formula  system  theory  remark  surface segregation energy of an interstitial solute from bulk Al<sub>3</sub>Sc onto the Al<sub>3</sub>Sc fracture surface (< 0 when bound) [eV]
interstitial H at the coincidence interface of Al3Sc(111) with N-terminated TiN(111)  one solute atom per 0.87 nm², matched at 1:4 surface cells, rotated by 0°, TiN strained by -3.4% and -3.4%  r2SCAN meta-GGA  not checked against measurements; an idealized interface, with no sites tried inside the TiN; the conductor would break within itself first  -1.25